Calculated properties

Q: What does dielectric-dependent PBE0 give for a-Si0.9Ca0.1O1.9 in contact with 4H-SiC (remark: a learned potential made the glass)?
A: The calculated insulator gap is 8.66 eV.

Q: What does dielectric-dependent PBE0 give for a-Nb2Zr2O9 in contact with 4H-SiC (remark: a learned potential made the glass)?
A: The calculated insulator gap is 5.34 eV.

Task: estimate the dielectric-dependent PBE0 result for a-Zr0.6Sc0.4O1.8 in contact with 4H-SiC (remark: a learned potential made the glass).
Answer: calculated insulator gap 5.69 eV

Task: estimate the dielectric-dependent PBE0 result for a-Mg0.6Zr0.4O1.4 in contact with GaN (remark: a learned potential made the glass).
Answer: calculated insulator gap 6.02 eV

Q: What does dielectric-dependent PBE0 give for a-Al0.6Zn0.4O1.3 in contact with GaN (remark: a learned potential made the glass)?
A: The calculated insulator gap is 5.66 eV.

Task: estimate the dielectric-dependent PBE0 result for amorphous Si0.9Al0.1N1.3 on GaN (remark: a learned potential made the glass).
Answer: calculated insulator gap 4.74 eV

Task: estimate the dielectric-dependent PBE0 result for a-Al0.8Ti0.2O1.6 in contact with 4H-SiC (remark: a learned potential made the glass).
Answer: calculated insulator gap 6.31 eV

Q: What does dielectric-dependent PBE0 give for a-Ti0.6La0.4O1.54N0.17 in contact with 4H-SiC (remark: a learned potential made the glass)?
A: The calculated insulator gap is 4.45 eV.

Task: estimate the dielectric-dependent PBE0 result for amorphous P0.8In0.2O2.3 on GaN (remark: a learned potential made the glass).
Answer: calculated insulator gap 7.97 eV

Task: estimate the dielectric-dependent PBE0 result for a-BYO3 in contact with 4H-SiC (remark: a learned potential made the glass).
Answer: calculated insulator gap 7.20 eV

Task: estimate the dielectric-dependent PBE0 result for a-Al0.8Si0.2O1.6 in contact with 4H-SiC (remark: a learned potential made the glass).
Answer: calculated insulator gap 7.53 eV

Q: What does dielectric-dependent PBE0 give for amorphous Al0.5Ta0.5O1.71N0.19 on 4H-SiC (remark: a learned potential made the glass)?
A: The calculated insulator gap is 5.35 eV.

Q: What does dielectric-dependent PBE0 give for a-Al0.5Sc0.5O1.29N0.14 in contact with 4H-SiC (remark: a learned potential made the glass)?
A: The calculated insulator gap is 5.75 eV.

Q: What does dielectric-dependent PBE0 give for amorphous AlLaO3 on 4H-SiC (remark: a learned potential made the glass)?
A: The calculated insulator gap is 6.15 eV.

Task: estimate the dielectric-dependent PBE0 result for a-Ca0.8Hf0.2O1.2 in contact with GaN (remark: a learned potential made the glass).
Answer: calculated insulator gap 5.22 eV

Q: What does dielectric-dependent PBE0 give for a-Sc0.7Si0.3O1.65 in contact with GaN (remark: a learned potential made the glass)?
A: The calculated insulator gap is 6.84 eV.